HSE06+D3 predicts that CuLiCs2Te2 in Pccm, no. 49 has a calculated band-gap energy of 2.00 eV.